MgCu2TiSe4 (I-4), on the lattice of MgCu2TiS4 by PBEsol (remark: doubtful) => hole mass (harmonic mean over directions) 1.279 m_e
HfGe₂SiO₈ (Pmmn, No. 59) by GAM => hole mass (harmonic mean over directions) 1.639 m_e
SnGeSTe (Pm, No. 6), +1.5% [010] uniaxial strain by rev-vdW-DF2 => hole mass (harmonic mean over directions) 0.216 m_e, energy relative to the unstrained cell 0.851 meV/atom, uniaxial stress, positive in tension 0.714 GPa
lead cadmium sulfide PbCd₂S₃ (P3m1, No. 156) by HSE06 (remark: doubtful) => hole mass (harmonic mean over directions) 0.856 m_e
copper bismuth scandium selenide Cu₂BiScSe₄ (Amm2, No. 38) by r2SCAN => hole mass (harmonic mean over directions) 0.726 m_e, median energy of the optical transitions 3.154 eV
MgPb₃Se₂Te₂ (R3m, No. 160) by r2SCAN => hole mass (harmonic mean over directions) 0.182 m_e
Hg2Zn3Te5 (R3m) by r2SCAN => hole mass (harmonic mean over directions) 0.130 m_e
strontium calcium tin oxide Sr₂CaSn₃O₉ (Pm, No. 6) by r2SCAN+D3(BJ) => hole mass (harmonic mean over directions) 2.201 m_e